DFT results

| crystal | symmetry | system | expt. | functional | remark | calculated band-gap energy [eV] |
|---|---|---|---|---|---|---|
| elemental selenium | C2/m, monoclinic | P = 2 GPa | Se (hexagonal, P3121) at ambient pressure: band gap = 1.74 eV (300 K) | AK13 | - | 0.48 |
| AuKSe₂ | P4/mbm, tetragonal | - | - | DFT (r2SCAN) | - | 1.04 |
| ZnLa₂Si | Pmc2₁, orthorhombic | - | - | r2SCAN+SOC | - | 0.00 |
| Cd₂Sn₂As₂BiSb | C2, monoclinic | - | - | DFT (r2SCAN) | doubtful: the gap is so narrow that the bands may be crossed or inverted | 0.04 |
| Sn₄S₆TeSe | P3m1, trigonal | - | - | DD-r2SCANH | - | 1.63 |
| Ruddlesden-Popper Ba2ZrO4 | I4/mmm | -4.5% biaxial strain in the (001) plane, other dimensions held | - | RS-DDH+SOC | - | 5.41 |
| KNa2InCl6 | R-3 | - | - | hybrid DFT (HSE06) | - | 5.18 |
| ordered CdSe₀.₅S₀.₅ | P4̄m2, tetragonal | - | - | GW (G₀W₀@PBEsol) | - | 1.46 |
| Zn₃Hg₂CdSe₆ | P3m1, trigonal | - | - | DFT (r2SCAN) | - | 0.26 |
| SnPt3S8 | C2/m | on the lattice of SnPt3Se8 | - | r2SCAN+D3(BJ)-ATM | - | 1.06 |
| β-cristobalite-type germanium(IV) oxide | I4̄2d, tetragonal | - | GeO2 (rutile, P42/mnm): band gap = 4.68 eV | DD-RSH-CAM | - | 8.41 |
| ZrTi₂C₃ | Immm, orthorhombic | - | - | DFT (PBEsol) | - | 0.00 |
| ScLuIn₆O₂ | Fm3̄m, cubic | - | - | DFT (PBEsol) | - | 0.00 |
| Pb₃Ca₂O₈ | C2/m, monoclinic | - | - | DFT (PBEsol) | - | 1.22 |
| InB₂P₂Sb | P3m1, trigonal | - | - | vdW-DF3-opt2 | - | 0.00 |
| ordered Cs₀.₂₅K₀.₇₅Cl | Cmmm, orthorhombic | under biaxial strain of +4.5% in the (010) plane, other dimensions fixed | - | DFT (r2SCAN) | - | 5.32 |
| GaAl₂CaSi | I4mm, tetragonal | fixed BaAl₂GaSi cell | - | DFT (r2SCAN) | - | 0.00 |
| ZnMgGeS₄ | I4̄, tetragonal | under uniaxial strain of -2.4% in the [110] direction | - | r2SCAN+SOC | - | 2.83 |
| InNaSiO₄ | I4̄, tetragonal | - | - | hybrid DFT (HSE06) | - | 4.53 |
| CdPb₂S₂Se | Cm, monoclinic | (001) in-plane biaxial strain of +1% | - | DFT-LDA | - | 0.63 |
| Sc₄Ge₂Br₃Cl | Cm, monoclinic | fixed Y₄Ge₂Br₃Cl cell | - | HSE06+D3(BJ) | - | 0.87 |
| TeSe₂ | C2, monoclinic | - | - | DFT-LDA | doubtful: it relaxed to a cell whose proportions differ from the given one's by over 8% | 0.04 |
| Zn₃CdSeTe₃ | R3m, rhombohedral | - | - | hybrid DFT (HSE06) | - | 1.81 |
| WZnN₂ | P6₃/mmc, hexagonal | under biaxial strain of -2.25% in the (101̄0) plane, other dimensions fixed | - | MGGAC | - | 0.81 |